Calculated properties

transition-state theory on optB88-vdW//r2SCAN+rVV10 run on clean TiN(100), reaction Hf(NMe2)4 → C8H23HfN4* + H* (by C-H scission, on the surface's metal atoms; Hf(NMe2)4 = tetrakis(dimethylamido)hafnium) at a full inhibitor layer of butanethiol (bound by BuSH → C4H9S* + ½ H2; 5.6 per nm²), supercell area 1.78 nm², p_gas = 10 Pa (remark: not checked against measurements; from a constrained structure, not a true saddle; the inhibitors move aside, over an unknown barrier; the reference layer relaxed to a lower form; with estimated vibrations) finished: base-10 logarithm of the reactive sticking coefficient, 250 °C = -58.0
ωB97M-V/SMD//B3LYP-D4 run on aqueous-phase F⁻ attack that cleaves the Si–N bond of the SiN_x model cluster Si(NH₂)F₂-NHSiH₃, 3 additional explicit water molecules, 1 M etchant, associative mechanism (remark: this method missed its lab check; ωB97M-V's Si-N barriers are far below those from measured etch rates) finished: Gibbs energy of activation at 25 °C taken as the largest increase from the reactants or any preceding minimum on or off the reaction path = 62.0 kJ/mol, log10 of the reaction rate per bond in 1/s from the Eyring equation at 25 °C with 1 M etchant = 1.9, log10 of the dilute-limit bimolecular TST rate constant per bond in M⁻¹ s⁻¹ at 25 °C = 3.6
RPBE//rev-vdW-DF2 run on Ir(C₂H₄)* → Ir* + C₂H₄* step on aluminum/iridium-terminated IrAl(110) (remark: no saddle was found on the path) finished: barrier along the proposed path, relative to the adsorbed reactant = 1.48 eV
scalar-relativistic r2SCAN run on isolated neutral Na–Ar atom pair, lowest-lying state found, unrestricted orbitals finished: number of spin-up minus spin-down electrons with the atoms 1.8 Å apart = 1, number of spin-up minus spin-down electrons with the atoms 2 Å apart = 1, number of spin-up minus spin-down electrons with the atoms 2.2 Å apart = 1, number of spin-up minus spin-down electrons with the atoms 2.4 Å apart = 1, number of spin-up minus spin-down electrons with the atoms 2.6 Å apart = 1, number of spin-up minus spin-down electrons with the atoms 2.8 Å apart = 1
RPBE//rev-vdW-DF2 run on the reaction COOH* → CO2* + H* on Mo(321) (remark: not checked against measurements) finished: reaction energy for separately adsorbed reactants and products = -0.97 eV
ωB97M-V//ωB97X-D3(BJ) run on the gas-phase dissociative electron attachment e⁻ + GeH(CF3) → GeH + CF3⁻ (remark: not checked against measurements) finished: 0 K thermochemical threshold energy = 0.90 eV
HSE06 on r2SCAN geometries run on amorphous In-Zn oxide (In:Zn = 1:3), Zn atom (bonded to 5 O; 3.68 Å from the defect) at interstitial H (charge -1; as a hydroxyl; nearest metals In at 2.4 Å, Zn at 2.5 Å, Zn at 2.6 Å, Zn at 2.8 Å and Zn at 2.9 Å) (remark: such values missed their lab check; a learned potential made the glass; it may ionize in a larger cell; metals trap two of the electrons, and in HSE06 such forms are almost never as stable as charge +1; includes a lasting rearrangement of the glass) finished: ⁶⁷Zn C_Q = -14.3 MHz
G0W0 from r2SCAN + r2SCAN relaxation energies run on WO3 [P21/c], Ga on W's site (remark: a charge may not be stable; the host's gap is unsure; the carriers probably lie mostly on the host's atoms; not converged with the cell's size; not checked against measurements) finished: double donor level (+/2+) above Ev = 0.93 eV
r2SCAN+rVV10 run on bare monoclinic HfO2(-111), etch step *Hf + *OH + HCl(g) → *Hf-Cl + H2O(g) (HCl turning OH into H2O; once the site has reacted with 1 HCl), 1.31 nm² cell (remark: other bonds change too) finished: zero-point correction to ΔEr, non-interacting reactants to non-interacting products = 0.04 eV
ωB97M-V//ωB97X-D3(BJ) run on gaseous Fe(dmbd)(CO)2, name: dicarbonyl(2,3-dimethylbutadiene)iron (remark: a ground state's spin is unsure) finished: Fe 3d character of the orbital vacated on vertical ionization = 84 %, C 2p character of the orbital vacated on vertical ionization = 9 %, O 2p character of the orbital vacated on vertical ionization = 5 %, √⟨r²⟩ of the orbital emptied upon vertical ionization = 1.2 Å
r2SCAN ΔSCF on HSE06 geometries run on amorphous ZrO₂/amorphous Al₂O₃ heterostructure, Al atom (bonded to 4 O at 1.78 to 1.92 Å; 2.1 Å from the defect's centre; 0.1 Å into the amorphous Al2O3 from the interface) at an O vacancy (charge +2; 0.6 Å into the amorphous ZrO2 from the interface) in a stack (remark: atoms' shifts narrowly missed their lab check; one small model of the interface; includes a wider rearrangement of the stack; the frozen core made Al's shifts 12% off in test molecules) finished: Al 2p chemical shift relative to the same atom in the absence of the defect = 0.84 eV
r²SCAN run on aluminium nitride (AlN) [No. 186], ordered substitutional alloy with C occupying 1/8 of the Al sites, B4 parent lattice, cell formula Al₇CN₈, cell symmetry P3m1, total charge 0, shear plane (10-10), shear direction [-12-10], all other stresses zero (remark: run without spin, though a magnetic state lies lower at the highest stress) finished: true stress in shear at 19.2% strain = 18.7 GPa, true stress in shear at 21% strain = 18.9 GPa, true stress in shear at 22.8% strain = 18.2 GPa, true stress in shear at 24.5% strain = 15.5 GPa
HSE06 ΔSCF on r2SCAN+rVV10 geometries run on hydroxylated α-cristobalite SiO₂(101) (single silanols, 4.9 OH/nm²), C atom (in a molecule with no bond to the surface; bonded to 2 C; one of 2 alike) of intact adsorbed 3-hexyne, adsorption density 0.61 nm⁻² (remark: its lab check passed, but had no case like this) finished: C 1s BE (vs. E_vac of the adsorbate-free surface, one-point calibration to experiment) = 290.03 eV
RPBE on rescaled r2SCAN geometries run on hexagonal vanadium mononitride (VN) [No. 187], one H atom captured by the V monovacancy (remark: not checked against measurements) finished: log₁₀(N_vac/N_host) for a trapped H fraction of 0.5 at T = 100 °C = -8.5, log₁₀(N_vac/N_host) for a trapped H fraction of 0.5 at T = 400 °C = -5.3, log₁₀(N_vac/N_host) for a trapped H fraction of 0.5 at T = 800 °C = -3.8
r²SCAN run on cubic cobalt disilicide (CoSi₂) [No. 225], CaF2 prototype, tensile axis ∥ [111], all other σij = 0 (remark: the structure may change to another form before the highest stress) finished: relative change in volume ΔV/V0 under 9.4% tensile strain = 3.3 %, relative change in volume ΔV/V0 under 10% tensile strain = 3.4 %, relative change in volume ΔV/V0 under 12.5% tensile strain = 4.7 %, relative change in volume ΔV/V0 under 15% tensile strain = 6.1 %, relative change in volume ΔV/V0 under 17.5% tensile strain = 7.5 %, relative change in volume ΔV/V0 under 20% tensile strain = 9.1 %
r2SCAN+rVV10 run on Si₄₄N₆₂H₂₆ supercell representing amorphous SiN:H with 20 at% H, reaction Si-H + NH3 → Si-NH2 + H2 of one molecule with one Si-H bond, single 1.48 Å bond chosen as typical, d(Si–H) = 1.48 Å and d(Si–N) = 1.71, 1.75, 1.75 Å at the attacked Si, leaving H coordinated to 1 Si (remark: the glass is a bond-switching model) finished: ZPVE contribution to the reactant-complex energy (w.r.t. the infinitely separated molecule and glass) = 0.11 eV, zero-point energy correction to the energy of reaction (from the gas-phase molecule and the empty glass, with the by-product released as free gas) = -0.15 eV
LAK on r2SCAN geometries run on amorphous In-Ga-Zn-O (In:Ga:Zn = 2:1:1), H atom (of a hydroxyl; nearest O at 1.007 and 1.59 Å; its O has Zn at 2.10 Å (which has 4 O), In at 2.21 Å (5 O), In at 2.28 Å (5 O)) at interstitial H (charge +1; as a hydroxyl; nearest metals Ga at 2.5 Å, Zn at 2.6 Å, In at 2.7 Å, Zn at 2.8 Å and In at 3.0 Å) (remark: such values missed their lab check, which had only other elements; a learned potential made the glass; includes a lasting rearrangement of the glass) finished: C_Q(²H) = 0.174 MHz, quadrupole asymmetry parameter η = 0.11
PBEsol + Boltzmann transport with a constant mean free path run on orthorhombic RuTaB [No. 51], crystal structure from r²SCAN, cell edges b, c, a in order of increasing length (remark: the same calculation in r2SCAN missed its lab check; a component's sign depends on the scattering that is assumed; so anisotropic that a polycrystal's value can lie far from the mean) finished: ordinary Hall coefficient for B ∥ a and ωcτ ≪ 1 at 295 K (RH < 0 for electrons) = -0.943 ×10⁻¹⁰ m³/C, ordinary Hall coefficient R0 at 295 K in a weak field parallel to b (negative for electron-like carriers) = -8.22 ×10⁻¹⁰ m³/C, low-field ordinary Hall coeff. (295 K, B ∥ c, n-type negative) = -2.36 ×10⁻¹⁰ m³/C, directionally averaged low-field Hall coefficient R0 at T = 295 K = -3.84 ×10⁻¹⁰ m³/C
HISS run on hydrogen substituting for oxygen (H_O) in a-InGaZnO₄ at a low density of 5.24 g/cm³, site mean (remark: a learned potential made the glass; not checked against measurements) finished: insertion energy per H into the vacancy from H₂ gas, empty charge state 0, filled charge state +1, EF = CBM (negative means favourable) = 0.00 eV, insertion energy per H into the vacancy from H₂ gas, empty charge state +2, filled charge state +1, EF = CBM (negative means favourable) = -1.19 eV
ωB97M-V//ωB97X-D3(BJ) run on gas-phase reaction W(CO)(NO)⁻ → W(CO) + NO⁻ (remark: not checked against measurements; unsure, as CCSD(T) disagrees; spin-contaminated; a ground state's spin is unsure) finished: energy of dissociation at 0 K = 4.82 eV
RPBE//rev-vdW-DF2 run on CH₃NCH/CoSi(100) with mixed Co/Si termination (remark: the same calculation in rev-vdW-DF2 missed its lab check) finished: formation energy E_f with respect to gaseous CH₄, NH₃ and H₂ = 2.70 eV
a collision-limit estimate on ωB97M(2)//PBE0-D3(BJ) run on gas-phase reaction NFCl2 → NFCl + Cl (remark: not checked against measurements) finished: log10 of the upper limit to the high-pressure-limit rate constant (s⁻¹) at 200 °C = 0.7, log10 of the upper limit to the high-pressure-limit rate constant (s⁻¹) at 300 °C = 3.5, log10 of the upper limit to the high-pressure-limit rate constant (s⁻¹) at 400 °C = 5.5
PBE0-D3(BJ) run on the gas-phase reaction Ti(NEt2)4 + H2S → Ti(NEt2)3(SH) + HNEt2 (remark: not checked against measurements; the barrier from the reactants' complex may be much higher) finished: one-step enthalpic barrier at 298 K, measured from the isolated reactants = -9.5 kJ/mol, entropic term ΔS‡ of the one-step barrier at 298 K and 1 bar, measured from separated reactants = -171 J/(mol K)
r2SCAN+rVV10 run on Si(100)-(2×1):H with one H per dimer atom, etch step (*Si)2(*SiH)Si(OH) + H2O(g) + NH3(g) → (*Si)(*SiH)Si(OH)2 + *SiH + NH3(g) (H2O breaking the Si-Si back bond, with NH3 as the proton's relay), 1.18 nm² surface cell (remark: not checked against measurements) finished: simultaneous adsorption energy of both reactant molecules (below zero when bound) = -1.10 eV, reaction energy from separated reactants to separated products = -0.43 eV, reaction energy from separated reactants to adsorbed products = -0.99 eV, desorption energy of the gas-phase product = 0.56 eV
GGA-PBEsol run on Ti-site-substituted SrTiO₃ in the perovskite structure (1 Hf per 4 f.u.), +3% biaxially strained (001) layer, P2 symmetry, pseudocubic setting with a ≤ b, single domain, fixed cell at 0 K (remark: the same calculation in r2SCAN+rVV10 missed its lab check; a very soft mode makes the permittivity uncertain normal to the film; for one orientation of the dopants; the cell is polar, so this may be a frozen ferroelectric's response; its symmetry isn't settled; omits the quantum motion that keeps real SrTiO3 non-polar) finished: lower bound on the mean static permittivity = 89, lower bound on the static permittivity normal to the film = 170, zero-frequency relative permittivity along a = 51.6, static εr along b = 51.6, lower bound on the static permittivity along c = 170
HSE06 on r2SCAN geometries run on amorphous In-Ga-Zn-O (In:Ga:Zn = 1:2:1), Ga atom (neighbours O at 1.88, 1.91 and 1.96 Å; nearest metal Zn at 2.94 Å; 1.93 Å from the defect) with the most spin in its sphere at an O vacancy (charge +1; the missing O was bonded to 1 In, 1 Ga and 1 Zn; nearest metals Ga at 1.9 Å, Zn at 2.0 Å, In at 2.9 Å, Ga at 3.1 Å and Ga at 3.2 Å) (remark: a learned potential made the glass; this form is never the stable one in HSE06) finished: atomic s spin population ρs in the PAW sphere = 0.125 electrons, np↑ − np↓ within the atomic PAW sphere = 0.109 electrons, d-orbital spin population in the atom's PAW sphere = 0.010 electrons
r2SCAN+rVV10 run on CoCl₂(10-14) surface, reaction Co(HCOO)* + Cl* + HCOOH(g) → Co(HCOO)2* + HCl(g) at a top Co atom (originally bonded to 5 Cl), 1.49 nm² surface cell (remark: not checked against measurements) finished: ΔE of ligand uptake = 0.32 eV
LDA on r2SCAN+rVV10 geometries run on a shorted capacitor of polar (Pca21) Hf0.5Zr0.5O2 (001) between Au(111) electrodes, 8 cation planes thick, ordered alloy, fcc Au strained to fit the film, abrupt single-domain model, polarization counted from cubic fluorite (remark: not checked against measurements; an electrode reconstructed) finished: out-of-plane electric field E_film (negative if opposed to the polarization P) = -0.4 MV/cm
scalar-relativistic r2SCAN run on isolated neutral Ru–Re atom pair, CM-frame energies, classical scattering off the repulsive wall of the lowest electronic state found (remark: not checked against measurements) finished: momentum-transport cross section for collisions at 100 eV = 4.72 Å², momentum-transport cross section for collisions at 300 eV = 3.25 Å², momentum-transport cross section for collisions at 1000 eV = 1.96 Å², momentum-transport cross section for collisions at 3000 eV = 1.11 Å²
transition-state theory on r2SCAN+rVV10 run on single Ru adatom on Rh(111) covered by one pseudomorphic Co layer (remark: not checked against measurements; it's partly embedded in the top layer; functionals disagree on its spin; the added element's arrangement is assumed; the prefactor is assumed, and may be tenfold off) finished: adatom hop rate per path along the easy diffusion direction at 25 °C = 1.4e+10 s⁻¹, adatom hop rate per path along the easy diffusion direction at 100 °C = 6.1e+10 s⁻¹, adatom hop rate per path along the easy diffusion direction at 250 °C = 3.4e+11 s⁻¹
PBEsol + a wind-force scattering model run on LuSi [Cmcm], jump of one host Si atom into a neighboring Si vacancy, 3.75 Å jump with fractional vector 0, 0, -1 (remark: the same calculation in r2SCAN missed its lab check; its sign is often wrong in transition metals) finished: K (= Z*w·ρ, j ∥ jump direction, negative along the electron flow) = -95 μΩ-cm
harmonic transition-state theory on optB88-vdW//rev-vdW-DF2 run on reaction Ir(MeCp)(chd)* → Ir(cyclo[CH2CHCHCHCHCH])(MeCp)* + H* on Ir(111) precovered with 1.2 (MeCp) per nm², 1.61 nm² cell, chd: 1,3-cyclohexadiene (remark: the same calculation in rev-vdW-DF2 missed its lab check on clean surfaces' barriers; may be too fast, as any rise to the separated fragments isn't counted) finished: log10 of the forward rate constant in s⁻¹ at 200 °C = 6.6, log10 of the forward rate constant in s⁻¹ at 300 °C = 7.5, log10 of the forward rate constant in s⁻¹ at 400 °C = 8.2